Computed values

Compound & System & Functional & Remark & Static sublimation energy (no vibrations) [kJ/mol] & Sublimation enthalpy at 298 K (estimated as the static energy minus 2RT) [kJ/mol] \\
\hline
sublimation 1/2 Zr2(NMe2)6I2(s) → ZrC6H18IN3(g) & crystalline molecular solid, P-1 symmetry, primitive-cell Z = 2 & PBE0-D4//rev-vdW-DF2 & the same calculation in rev-vdW-DF2 missed its lab check on differences between like compounds & 107.6 & 102.7 \\